Simulation summary

MoReSe3S, two-dimensional (2D) nanosheet, +1.2% uniaxial strain along a shortest lattice vector
functional: LDA
work function Φ: 4.45 eV